| Compound | Space group | System | Theory | Remark | ¹⁷⁷Hf Fermi contact hyperfine interaction [MHz] | ¹⁷⁷Hf anisotropic hyperfine parameter b (A∥ = a + 2b) [MHz] |
|---|---|---|---|---|---|---|
| o-HfO₂ | Pca2₁, No. 29 | Ti(Hf), charge -2, spin 1, about C1 symmetry, nucleus: Hf with 7 O at 2.06 to 2.28 Å, 3.51 Å from the atom with the most spin | PBEsol on HSE06 geometries | hardly checked against measurements for such a metal; the electron may be partly the host's own; the isotropic part lacks core polarization | 3.10 | 0.14 |